First-principles data

When a surface N atom (bonded to 2 H, N and Al; donating 2 H bonds to N; level with the adsorbate-free surface's top heavy atom) beside reacted F2 (split into HF (with H from the slab, with no bond to the surface) and F (on Al)) on AlN(0001) with NH<sub>2</sub> (θ = 3/4) and NH<sub>3</sub> (θ = 1/4) coadsorbed on separate top-layer Al atoms (θ = 1.00 nm⁻²) is calculated with PBEsol ΔSCF on r²SCAN+rVV10 geometries (remark: its lab check passed, but had no case like this; the slab has an unscreened polarization field; the slab's own field lowers the top's lines by roughly 0.55 eV against the substrate's; other products may be lower), the N 1s XPS binding energy referred to the vacuum level of the surface before adsorption and calibrated to a single measured peak is 404.17 eV and the ΔE<sub>B</sub>(N 1s) relative to the substrate line is 3.33 eV.
We ran r²SCAN ΔSCF on r²SCAN+rVV10 geometries on a Cl atom (bonded to Ta; Cl-Ta 2.33 Å) of intact adsorbed TaCl5 on hydroxylated monoclinic HfO2(-111), with 2.3 terminal OH and 2.3 bridging OH per nm² (coverage 0.76 per nm²) (remark: not checked against measurements; a bond of the surface opens) and found that its Cl 2p3/2 XPS chemical shift with respect to the Cl atom of gas-phase TaCl<sub>5</sub> that is bound to Ta and lies 2.27 Å from its non-hydrogen neighbour is -2.63 eV, its initial-state part of the Cl 2p3/2 shift (relative to Cl bonded to Ta in gaseous TaCl5, 2.27 Å from its heavy neighbour) is -1.56 eV and its final-state (screening) part of the Cl 2p3/2 shift (relative to Cl bonded to Ta in gaseous TaCl5, 2.27 Å from its heavy neighbour) is -1.07 eV.
When a superlattice of alternating rutile TiO<sub>2</sub> and SnO<sub>2</sub> layers in the (001) orientation (2 + 2 cation planes per period, relaxed to zero stress, P-421m, axes of the ideal rutile cell chosen so that a ≤ b) is calculated with GGA-PBEsol (remark: the same calculation in r2SCAN+rVV10 missed its lab check; undoped rutile TiO2 comes out much too soft), the soft-mode frequency ω<sub>s</sub> in the a direction is 85 cm⁻¹, the frequency of the soft mode polarized along b is 85 cm⁻¹, the soft TO mode frequency for E ∥ c is 339 cm⁻¹, the fraction of the a-axis ionic permittivity due to the soft mode is 0.66, the b-axis soft-mode contribution normalized to the b-axis ionic dielectric constant is 0.66 and the soft-mode share of the c-axis lattice permittivity is 0.45.
When a Zn atom (bonded to 4 O and 1 H; to 4 O without the defect; 1.93 Å from the defect) at interstitial H (charge -1; as H on metal; nearest metals In at 1.8 Å, Zn at 1.9 Å, In at 2.5 Å, In at 2.8 Å and Zn at 2.8 Å) in amorphous In-Zn oxide (In:Zn = 1:1) is calculated with HSE06 on r²SCAN geometries (remark: such values missed their lab check; a learned potential made the glass; usually not the lowest form at this charge), the zinc-67 quadrupolar coupling C_Q is 16.0 MHz.
We ran r²SCAN + harmonic transition-state theory on missing O atom near the interface of an Al<sub>2</sub>SiO<sub>5</sub> film on GaN(0001) (5.0 Å into the amorphous Al2SiO5 from interface 1, the Ga face, (0001), of GaN against Al2SiO5, total charge +1, reaction: H in the O vacancy → the vacancy + H on a nearby anion) (remark: one path at one site in one model; the products have a lower arrangement; only H's modes are counted, with one too many at the saddle; no tunnelling; not checked against measurements) and found that its deuterium kinetic isotope effect (k<sub>H</sub>/k<sub>D</sub>) for the backward reaction at 125 °C is 1.3 and its deuterium kinetic isotope effect (k<sub>H</sub>/k<sub>D</sub>) for the backward reaction at 400 °C is 1.2.
When (cyclopentadienyl)tris(dimethylamido)hafnium adsorbed on a full inhibitor layer of butyl(dimethylamino)dimethylsilane (bound by SiMe2(nBu)(NMe2) → SiC8H20N* + ½ H2; 2.0 per nm²) on clean W(110) (slab cell with a surface area of 1.48 nm²) is calculated with optB88-vdW//r²SCAN+rVV10 (remark: not checked against measurements), the molecular E<sub>ads</sub>, negative for exothermic adsorption is -1.23 eV.
We ran HSE on Mn<sub>B</sub> in cubic BN (lowest-energy configuration for each charge state) (remark: not checked against measurements) and found that its relaxation volume of the defect with charge -1, electron chemical potential at the VBM is 11.7 Å3, its relaxation volume in charge state -1 with the Fermi level at the conduction band minimum is 11.2 Å3, its change in formation energy per unit tensile biaxial strain in the (001) plane for charge state -1 with the Fermi level at the valence band maximum is -460 meV/% and its dE^f/dε under [110] uniaxial tension, charge state -1, E<sub>F</sub> = E<sub>V</sub> is -232 meV/%.
When interstitial O in amorphous InGaZnO4 of low density (4.75 g/cm³) (at a site where it rests at charge 0 as a peroxide ion, with O bonded to Zn at 1.92 Å, In at 2.20 Å, and O bonded to In at 2.14 Å, In at 2.31 Å) is calculated with HSE06 (relaxed in HSE06) (remark: a learned potential made the glass; not checked against measurements, and a related check on crystals missed; one site in one model; includes a lasting rearrangement of the glass), the (1-/0) charge transition level below the CBM is 0.31 eV and the (1-/0) charge transition level above the VBM is 2.51 eV.
When the gas-phase reaction Hf(OSiMe3)4 → Hf(OSiMe3)3 + OSiMe3 is calculated with ωB97M(2)//PBE0-D3(BJ) (remark: not checked against measurements), the DH_298 (bond dissociation enthalpy) is 585.2 kJ/mol.
We ran HSE on O_i near the a-Al<sub>2</sub>O<sub>3</sub>/a-InGaZnO<sub>4</sub> interface (5.0 Å into the amorphous Al2O3 from interface 2, bonded to 2 Al + 1 O at charge 0, bonded to 3 Al at charge -2, Fermi level at the VBM of amorphous InGaZnO4, against O2 molecules) (remark: one site in one model; not checked against measurements) and found that its formation energy (q = 0) is 0.77 eV and its formation energy (q = -2) is 5.04 eV.
We ran scalar-relativistic Hartree-Fock on a free pair of neutral titanium and zinc atoms (most stable electronic state found within the spin-unrestricted approach) (remark: unlike r2SCAN's) and found that its difference between the numbers of majority- and minority-spin electrons at 0.2 Å is 4.
We ran harmonic transition-state theory on RPBE//rev-vdW-DF2 on the surface reaction CH<sub>2</sub>* → CH* + H* on the Al-terminated γ-TiAl(110) surface and found that its decadic logarithm of the forward rate coefficient in s⁻¹ at 200 °C is 9.0, its decadic logarithm of the forward rate coefficient in s⁻¹ at 300 °C is 9.7, its decadic logarithm of the forward rate coefficient in s⁻¹ at 400 °C is 10.3 and its lg(k<sub>rev</sub>/s⁻¹) at 300 °C, site-normalised, unit coverages is 6.3.
We ran RPBE//rev-vdW-DF2 on CHCO* → CHC* + O* on Ru(0001) precovered with 11.8 O/nm² (lateral cell area: 1.02 nm²) (remark: not checked against measurements; an adsorbed state may be short-lived) and found that its reaction energy at infinite separation of the adsorbed species is 1.08 eV.
When the surface reaction Al(N(CH<sub>3</sub>)<sub>2</sub>)(Cp)(ads) → Al(Cp)(ads) + N(CH<sub>3</sub>)<sub>2</sub>(ads) on Al<sub>3</sub>Sc(111) with Al/Sc termination is calculated with RPBE//rev-vdW-DF2, the transition-state energy relative to the adsorbed reactant is 0.62 eV.
We ran PBEsol with a finer k-mesh on r²SCAN+rVV10 geometries on a shorted capacitor of wurtzite Al0.67Sc0.33N (0001) on Pt(111) and under Ti-ended TiN(111) (8 cation planes thick, ordered alloy with zigzag chains of the rarer cation, fcc Pt and rock-salt TiN strained to fit the film, abrupt single-domain model, polarized away from the top interface) (remark: the same calculation in HSE06 missed its lab check; the top electrode is strained by up to 5.6%) and found that its Schottky barrier for electrons Φ<sub>Bn</sub> (P away from the contact) is 0.51 eV, its φ<sub>Bn</sub> at the interface where P points from the film into the electrode is 1.92 eV, its hole Schottky barrier height with polarization pointing away from the interface is 2.42 eV and its φ<sub>Bp</sub> at the interface where P points from the film into the electrode is 1.01 eV.
We ran GGA-PBEsol on non-polar orthorhombic (Pbcn) HfO2 with Y on 6.25% of the cation sites, compensating vacancies on 1.56% of the O sites and uncompensated vacancies on 1.56% of the O sites (unstressed, disorder represented by a single Hf<sub>30</sub>Y<sub>2</sub>O<sub>62</sub> quasirandom cell) (remark: not checked against measurements; an electronic state is unsure) and found that its calculated bandgap (counting any defect levels) is 1.41 eV.